First-principles data

Ag1 C1 Li1 O3 (space group #14), ordered, space group P21, 83% unlike pairs by DFT-PBEsol → energy relative to the P21 order with 67% unlike pairs -4.526 meV/atom
S7 Se1 Sn2 Zr2 (space group #156), at p = 2 GPa by r2SCAN+D3(BJ) → electron effective mass 0.64 electron masses
Co1 Mn1 Ni2 (space group #47), [001] axis strained uniaxially by -0.5% by DFT-PBEsol → volume 10.6 Å³ per atom
cubic perovskite BZO, (001)-plane biaxial strain: +3%, cell clamped out of plane by DFT-PBE → electron effective mass 0.53 electron masses
Cl6 Cs1 Pt1 Rb1 (space group #216), at p = 6 GPa by DFT (LDA) → calculated smallest direct gap 1.108 eV
Cd1 La1 (space group #221), lattice parameters set to LaZn values by SevenNet-0 (machine-learned potential) → bulk modulus 72 GPa
Si8 Ta1 W3 (space group #139) by MACE-MPA-0 (machine-learned potential) (remark: without LO-TO splitting) → highest zone-center phonon 409 cm⁻¹
scheelite-type silver perrhenate, +2.4% biaxial strain parallel to (100) by WC → calculated smallest direct gap 2.055 eV